With GFN1-xTB (tight binding), we obtain for ordered Sn0.3Si0.7 (space group #119) (at 1.5 GPa) (remark: without LO-TO splitting) a maximum zone-center phonon frequency (no LO-TO splitting) of 455 cm⁻¹. Calculations on W3Ru (space group #71) (fixed V3Ru cell) with r2SCAN (remark: without LO-TO splitting) yield a maximum zone-center phonon frequency (no LO-TO splitting) of 295 cm⁻¹. With r2SCAN, we obtain for Cs2CaCd2S4 (space group #12) (uniaxial [100] strain of +2.4%, laterally clamped) (remark: without LO-TO splitting) a maximum zone-center phonon frequency (no LO-TO splitting) of 289 cm⁻¹. With EAM (force field), we obtain for Zr8Pt2AgAu (space group #139) ((100) biaxial strain, ε = -1.6%) (remark: without LO-TO splitting) a maximum zone-center phonon frequency (no LO-TO splitting) of 194 cm⁻¹. Calculations on BePb4SSe4 (space group #160) with MACE-MPA-0 (machine-learned potential) (remark: without LO-TO splitting) yield a maximum zone-center phonon frequency (no LO-TO splitting) of 379 cm⁻¹. Calculations on SnSi3 (space group Imm2) (+0.8% uniaxial strain along [001]) with GFN1-xTB (tight binding) (remark: without LO-TO splitting) yield a maximum zone-center phonon frequency (no LO-TO splitting) of 456 cm⁻¹. Calculations on TiPt4Al3 (space group I4/mmm) with N12 (remark: without LO-TO splitting) yield a maximum zone-center phonon frequency (no LO-TO splitting) of 376 cm⁻¹. With PET-OMat-S (machine-learned potential), we obtain for Pt3Ni2 (space group #12) (fixed Rh3Ni2 cell) (remark: without LO-TO splitting) a maximum zone-center phonon frequency (no LO-TO splitting) of 252 cm⁻¹. With PET-MAD-S 1.6 (machine-learned potential), we obtain for CaLa3Al8 (space group #156) (remark: without LO-TO splitting) a maximum zone-center phonon frequency (no LO-TO splitting) of 264 cm⁻¹. Calculations on LaFeGe3 (space group #107) with PET-OMAD-S (machine-learned potential) (remark: without LO-TO splitting) yield a maximum zone-center phonon frequency (no LO-TO splitting) of 306 cm⁻¹. With HSE06+D3(BJ), we obtain for SeOF2 (seleninyl fluoride) (space group #1) (at 1 GPa) (remark: without LO-TO splitting) a maximum zone-center phonon frequency (no LO-TO splitting) of 1038 cm⁻¹. Calculations on ordered Ta0.5Nb0.5N (space group #189) with PBEsol (remark: without LO-TO splitting) yield a maximum zone-center phonon frequency (no LO-TO splitting) of 620 cm⁻¹. With vdW-DF, we obtain for SnZnSeTe (space group #186) (remark: without LO-TO splitting) a maximum zone-center phonon frequency (no LO-TO splitting) of 212 cm⁻¹. Calculations on GeS2 (space group P41212) with PBEsol (remark: without LO-TO splitting) yield a maximum zone-center phonon frequency (no LO-TO splitting) of 419 cm⁻¹. Calculations on ordered Hf0.5Zr2.5Rh2Cu (space group #107) ((110) biaxial strain, ε = +4.5%) with PET-OMat-S (machine-learned potential) (remark: without LO-TO splitting) yield a maximum zone-center phonon frequency (no LO-TO splitting) of 226 cm⁻¹. With r2SCAN, we obtain for HfAgZn (space group #187) (remark: without LO-TO splitting) a maximum zone-center phonon frequency (no LO-TO splitting) of 199 cm⁻¹.